Computed values

1. Cl substituting for Ni at the Σ7 (321)[-111] symmetric tilt grain boundary in CsCl-type NiAl, substituting for Ni 1.6 Å from the boundary plane, one solute atom per 0.92 nm²: DFT (r2SCAN) (remark: not checked against measurements; the solute relaxes over 1 Å off that site) energy change on moving the solute from a substitutional site in bulk NiAl to the segregation site -1.20 eV